crystal, case, method, result
rock-salt Al₀.₆₇Sc₀.₃₃N co-doped with 8.33 at.% Ca and 8.33 at.% Hf (cation basis), "stress-free, one quasi-random Al24Sc16Hf4Ca4N48 cell", r²SCAN+rVV10, ECN of Al 5.5; average bond length of Al 2.083 Å; ECN of Sc 5.8; average bond length of Sc 2.194 Å; ECN of Ca 5.8; average bond length of Ca 2.309 Å
antipolar orthorhombic (Pbca) HfO2 with Al on 6.25% of the cation sites and Mo on 3.12% of the cation sites, "stress-free, one quasi-random Hf29Al2MoO64 cell", r²SCAN+rVV10, ECN of Al 5.4; average bond length of Al 1.964 Å; ECN of Hf 6.8; average bond length of Hf 2.130 Å; ECN of Mo 6.2; average bond length of Mo 1.960 Å
"strontium and germanium co-doped zinc blende AlN, 4.17 at.% Sr and 4.17 at.% Ge on the cation sublattice", "stress-free, one quasi-random Al44Sr2Ge2N48 cell", r²SCAN+rVV10, ECN of Al 4.0; average bond length of Al 1.896 Å; ECN of Ge 4.0; average bond length of Ge 1.884 Å; ECN of Sr 4.0; average bond length of Sr 2.312 Å
"strontium and tin co-doped zinc blende AlN, 8.33 at.% Sr and 8.33 at.% Sn on the cation sublattice", "stress-free, one quasi-random Al40Sr4Sn4N48 cell", r²SCAN+rVV10, ECN of Al 3.9; average bond length of Al 1.905 Å; ECN of Sn 4.0; average bond length of Sn 2.062 Å; ECN of Sr 4.0; average bond length of Sr 2.371 Å